Computed values

We ran hybrid DFT (HSE06) on Ta5W (P-3m1) (at 4 GPa) (remark: without LO-TO splitting) and found that its ω_max(Γ) is 183 1/cm. When Mo2Cr3Fe intermetallic (#166) (+3% axial strain in the [11-20] direction) is calculated with DFT-PBEsol (remark: without LO-TO splitting), the ω_max(Γ) is 381 1/cm. We ran hybrid DFT (HSE06) on Li5Cu intermetallic (#123) (remark: without LO-TO splitting) and found that its ω_max(Γ) is 329 1/cm. We ran r2SCAN+D3(BJ) on Sr3Bi2Se4Te2 (#166) (remark: without LO-TO splitting) and found that its ω_max(Γ) is 196 1/cm.